Computed values

crystal & method & remark & energy of substitutional Re above the most favourable Re configuration there [eV] \\
\hline
Re diffusion in bulk fcc Rh & RPBE & the same calculation in r2SCAN missed its lab check & 0.00 \\